| Formula | System | Method | Remark | Result |
|---|---|---|---|---|
| interstitial O near the interface of amorphous La2O3 on amorphous SiO2 | 5.3 Å into the amorphous La2O3 from interface 1, bonded to 3 La + 1 O at charge +2, bonded to 4 La at charge -2 | r2SCAN | one site in one model; the same calculation in HSE06 missed its lab check | (+2/0) charge transition level above the VBM of amorphous La<sub>2</sub>O<sub>3</sub> 0.61 eV |
| missing O atom near the interface of amorphous La<sub>2</sub>O<sub>3</sub> with amorphous HfO<sub>2</sub> | at a depth of 1.2 Å in amorphous La<sub>2</sub>O<sub>3</sub> from interface 1, with 1 Hf and 3 La nearest neighbors | TASK | one site in one model; includes a wider rearrangement of the stack; not converged with the cell's size; a lower structure may be missing; the same calculation in HSE06 missed its lab check | (+2/+1) charge transition level above the VBM of amorphous La<sub>2</sub>O<sub>3</sub> 2.59 eV |